First-principles data

beta-silicon nitride, Mg–O defect pair (Mg<sub>Si</sub>–O<sub>i</sub>), charge -1, spin 1/2, about Cs symmetry, nucleus: N with 2 Si at 1.64 to 1.66 Å and 1 Mg at 1.92 Å, 2.75 Å from the atom with the most spin, mean of 2 alike | PBEsol on HSE06 geometries | ¹⁴N isotropic hyperfine coupling constant 0.68 MHz | ¹⁴N dipolar HFCC A<sub>dip</sub> (A∥ = A<sub>iso</sub> + 2A_dip) 2.22 MHz | ¹⁴N nuclear quadrupole coupling constant 1.32 MHz | net spin within the atom's Voronoi cell 0.042 electrons
a-HfO<sub>2</sub>/1L-WS<sub>2</sub> heterostructure, S atom (bonded to 3 W at 2.36 to 2.38 Å; 3.2 Å from the defect's centre; 1.4 Å into the monolayer WS2 from the other interface) at an S vacancy (charge -1; spin moment 1 μB; 1.5 Å into the monolayer WS2 from the interface) in a stack | HSE06 ΔSCF on HSE06+D3(BJ) geometries (remark: atoms' shifts narrowly missed their lab check; one small model of the interface; the mean of any spin-split line) | change in the same atom's S 2p binding energy on introducing the defect -0.57 eV